Computed values

Compound & Space group & System & Theory & Remark & Isotropic ¹¹⁹Sn hyperfine coupling constant A_iso [MHz] & Anisotropic ¹¹⁹Sn hyperfine coupling constant b (A∥ = a + 2b) [MHz] \\
\hline
rutile O₂Sn & P4₂/mnm, tetragonal & Hg_Sn center, charge +1, spin 1/2, about C2h symmetry, nucleus: Sn with 6 O at 2.03 to 2.09 Å, 2.03 Å from the atom with the most spin, mean of 2 alike & r²SCAN on HSE06 geometries & the isotropic part lacks core polarization & 172 & -2.22 \\